Simulation summary

bare NiSi(010), in the setting Pnma, whose b is the shortest axis, tetrakis(ethylmethylamido)hafnium adsorbed, 2.26 nm² cell | r2SCAN+rVV10 (remark: the slab has a lower form) | d_min(N_molecule–Si_surface) 1.90 Å | d_min(N_molecule–Ni_surface) 2.05 Å | largest relative Hf–N bond length change (elongation) in the adsorbed molecule 10 % | net Bader charge of the adsorbed molecule -0.33 e